niobium nitride (NbN) in Fm3̄m, cubic, in tension along [110], other stresses relaxed by r2SCAN meta-GGA (remark: in r2SCAN the structure is unstable, or nearly so, even before it's strained) => E_strain at tensile strain ε = 7.2% 35.4 meV per atom, E_strain at tensile strain ε = 7.5% 37.7 meV per atom
molybdenum silicide (MoSi₂) in I4/mmm, tetragonal, C11b structure, in tension along [101], other stresses relaxed by r2SCAN meta-GGA => E_strain at tensile strain ε = 1% 2.0 meV per atom, E_strain at tensile strain ε = 2.5% 12.3 meV per atom, E_strain at tensile strain ε = 5% 46.4 meV per atom, E_strain at tensile strain ε = 7.5% 97.3 meV per atom, E_strain at tensile strain ε = 10% 160.1 meV per atom